demicheleite-(I) (BiSI) was studied in r2SCAN+rVV10, where its density equals 6.60 g/cm³, its energy above competing phases equals -21 meV/atom and its cohesive energy equals 2.86 eV/atom. Experiment gives BiSI (Pnma) a density of 6.87 g/cm³ (298 K, X-ray).

Within r2SCAN+rVV10, BaZnBr4 in I41/a, No. 88 is found to have a density of 4.51 g/cm³, an energy above competing phases of 18 meV/atom and a cohesive energy of 3.41 eV/atom.